Simulation summary

We ran r2SCAN+U on MnCrTi3(PO4)6 (space group P1) and found that its B/G ratio is 2.20, its longitudinal sound velocity is 7.65 km/s, its shear sound velocity is 4.07 km/s, its average acoustic velocity is 4.55 km/s, its T<sub>D</sub> is 582 K and its theoretical minimum κ<sub>L</sub> is 1.6 W/mK.